rhombohedral Na3La3PaS8 (R-3m, no. 166) by r²SCAN+rVV10 => field gradient Vzz (Na) -0.131 ×10²¹ V/m², field gradient's asymmetry (Na) 0.00, quadrupole coupling size (Na) 0.329 MHz, highest NQR line (Na) 0.165 MHz, field gradient Vzz (La) 7.40 ×10²¹ V/m², field gradient's asymmetry (La) 0.22
triclinic C18H18INOS (P-1, no. 2) by r²SCAN+rVV10 => nearest neighbours (C–H) 1.08 Å, nearest neighbours (C–O) 1.34 Å, nearest neighbours (C–N) 1.35 Å, nearest neighbours (C–C) 1.36 Å, nearest neighbours (C–S) 1.73 Å, nearest neighbours (H–I) 2.94 Å
monoclinic C10H10N2O4 (P2_1/c, no. 14) by HSE => calculated band gap 3.4 eV
monoclinic PbHgCl4 (C2/c, no. 15) by r²SCAN+rVV10 shifted to the HSE06 gap => refractive index at long wavelengths 2.06, electronic permittivity 4.23, refractive index at 589 nm 2.13, birefringence at long wavelengths 0.078, birefringence at 589 nm 0.088, Abbe number 19
monoclinic Ce2Sm2C2Br2Cl3 (C2/m, no. 12) by r²SCAN+rVV10 => volume 25 Å³ per atom
hexagonal Ta4AlB10 (P6/mmm, no. 191) by r²SCAN => permittivity at 633 nm (ε1) -11, permittivity at 633 nm (ε2) 22
VFeCoRh (I-4m2) by r²SCAN => nearest neighbours (Co–Rh) 2.59 Å, nearest neighbours (V–Fe) 2.59 Å
tetragonal Sr2Ca2In2N (I4_1/amd, no. 141) by r²SCAN => wavelength (dip in reflectance) 440 nm, reflectance (dip in reflectance) 42 %